1. CsC (Pnma), B substituting for C (6-fold site), 1 in 16: DFT (r2SCAN) total magnetization of the cell 1 Bohr magnetons, maximum site-projected spin moment 0.172 Bohr magnetons
2. VO (P4/nmm), (001) face, film 4.5 angstroms in thickness: DFT (r2SCAN) magnetic moment per atom 1.40 μ_B/atom
3. SrPt3Ga4 (P4/mmm): DFT (r2SCAN) density of electronic states g(E) within roughly 0.4 eV on either side of the Fermi level 0.402 states/eV per atom
4. LuF3 (Pm-3m), neutral point defect V_F, calculated in a cell of 32 atoms: DD-r²SCANH (remark: doubtful: the result may have an error that comes from the set-up or the analysis) maximum site-projected spin moment 0.046 Bohr magnetons
5. HfPt3Se5Te3 (P3m1), neutral point defect V_Te (site 2 of 3), 36-atom host supercell, chemical potentials taken from the elemental phases: r²SCAN+D3(BJ) E_form 3.14 eV
6. Ca2Bi2O7 (Imma), point defect Zr_Bi (site 1 of 2), sublattice concentration 1/8: DFT (LDA) (remark: doubtful) total magnetization of the cell 0.000 Bohr magnetons, maximum site-projected spin moment 0.000 Bohr magnetons
7. MnCoGa2 (P4/mmm), neutral point defect V_Co, calculated in a cell of 32 atoms: DFT (r2SCAN) (remark: doubtful) density of electronic states g(E) within roughly 0.4 eV on either side of the Fermi level 0.522 states/eV per atom, spin polarization P close to the Fermi level -13.12 %, total magnetization of the cell 21.83 Bohr magnetons, maximum site-projected spin moment 3.450 Bohr magnetons
8. FeCoNi3 (Cm): hybrid DFT (HSE06) magnetic moment per atom 1.51 μ_B/atom